{"compound": "Mg2LiNi", "space_group": "P4/mmm", "method": "PET-OMat-S (machine-learned potential)", "bulk modulus [GPa]": 54}
{"compound": "BaPb2MgO", "space_group": "P4/mmm, tetragonal", "method": "DFT-HSE06", "bulk modulus [GPa]": 45}
{"compound": "RbAlSi", "space_group": "P6_3/mmc, hexagonal", "method": "DFT-PBEsol", "bulk modulus [GPa]": 34}
{"compound": "CaMn2O8", "space_group": "P-3m1", "method": "rVV10", "bulk modulus [GPa]": 26}
{"compound": "CsAsN2", "space_group": "Fd-3m", "method": "PET-OMat-S (machine-learned potential)", "bulk modulus [GPa]": 87}
{"compound": "Cu2ScInS3Te", "space_group": "P1", "method": "DFT-PBEsol", "bulk modulus [GPa]": 55}
{"compound": "SrZnHgAl2", "space_group": "Cmcm, orthorhombic", "method": "DFT-PBEsol", "bulk modulus [GPa]": 63}
{"compound": "AgCuHgSiSe4", "space_group": "I-4", "method": "PET-OMat-S (machine-learned potential)", "bulk modulus [GPa]": 52}
{"compound": "Pt2ZnAl", "space_group": "P4/mmm, tetragonal", "method": "SevenNet-0 (machine-learned potential)", "bulk modulus [GPa]": 176}
{"compound": "CsMg4As3", "space_group": "P4/mmm, tetragonal", "method": "PBEsol+D3(BJ)", "bulk modulus [GPa]": 33}
{"compound": "SrHgC2O6", "space_group": "R-3, rhombohedral", "method": "DFT-PBEsol", "bulk modulus [GPa]": 77}
{"compound": "Bi2InTe3SeCl", "space_group": "Cm", "method": "DFT-PBEsol", "bulk modulus [GPa]": 24}
{"compound": "KTlSr2Br6", "space_group": "R3, rhombohedral", "method": "DFT-PBEsol", "bulk modulus [GPa]": 19}
{"compound": "MgCu3B", "space_group": "P6_3/mmc, hexagonal", "method": "PET-OMAD-S (machine-learned potential)", "bulk modulus [GPa]": 126}
{"compound": "zinc-blende GaN", "space_group": "F-43m", "method": "DFT-r2SCAN", "bulk modulus [GPa]": 195, "expt.": "GaN (hexagonal, P63mc): bulk modulus 193 GPa (Voigt average of measured single-crystal stiffnesses)"}
{"compound": "TiIrGe", "space_group": "F-43m, cubic", "method": "PET-MAD-S 1.6 (machine-learned potential)", "bulk modulus [GPa]": 150}